DFT results

Calculations on orthorhombic Ca₃GdNP₂ (Immm, orthorhombic) with optPBE-vdW yield a maximum local spin moment of 6.739 μB.